Q: What does r²SCAN+rVV10 with HSE06 band edges give for the interface between Pd (111) and MgWO₄ (−111)?
A: The electron barrier height is 1.40 eV.

Q: What does r²SCAN+rVV10 with HSE06 band edges give for Cd(0001) on LaAlO3(10−14) (rhombohedral perovskite structure)?
A: The electron barrier height is 1.04 eV.

Q: What does r²SCAN with HSE06 band edges give for PdSi on Si(001), with segregated Ba (remark: this method failed its lab check)?
A: The electron barrier height is 0.43 eV and the hole barrier height is 0.69 eV.

Q: What does r²SCAN+rVV10 with HSE06 band edges give for the interface between Ru (0001) and KCl (001)?
A: The electron barrier height is 2.75 eV.

Task: estimate the r²SCAN with HSE06 band edges result for the GaAs (001)–LaPb₃ interface (remark: this method failed its lab check).
Answer: electron barrier height 0.31 eV and hole barrier height 0.91 eV

Task: estimate the r²SCAN with HSE06 band edges result for the AlN (0001)–Mg₃La interface (remark: this method failed its lab check).
Answer: electron barrier height 2.50 eV and hole barrier height 3.11 eV

Task: estimate the r²SCAN+rVV10 with HSE06 band edges result for monolayer WS2 on Fe(100) (remark: this method failed a lab check: a barrier's change between two contacts, against spectra).
Answer: electron barrier height 0.50 eV and hole barrier height 1.566 eV

Task: estimate the r²SCAN+rVV10 with HSE06 band edges result for a cubic HfN (100) contact on tetragonal HgCdTe₂ (001) [zincblende (100)] (remark: this method failed a lab check: a barrier's change between two metals on one substrate).
Answer: electron barrier height -0.30 eV and hole barrier height 0.73 eV

Q: What does r²SCAN give for interfacial S occupying the Si site in the C54-TiSi₂(010)/Si(001) contact (2D concentration of 1.35×10¹⁴ atoms per cm²) (remark: an idealized interface; this method failed its lab check)?
A: The n-type SBH is 0.21 eV and the hole Schottky barrier height is 0.57 eV.

Q: What does r²SCAN+rVV10 with HSE06 band edges give for a cubic VN (100) contact on cubic Ge (100) (remark: this method failed a lab check: a barrier's change between two metals on one substrate)?
A: The electron barrier height is 0.77 eV and the hole barrier height is -0.10 eV.

Task: estimate the r²SCAN with HSE06 band edges result for the InGaP₂ (110)–PdGa₅ interface (remark: this method failed its lab check).
Answer: electron barrier height 0.97 eV and hole barrier height 0.77 eV

Q: What does r²SCAN with HSE06 band edges give for the GaSb (110)–Cr₃Ge interface (remark: this method failed its lab check)?
A: The electron barrier height is 0.38 eV and the hole barrier height is 0.16 eV.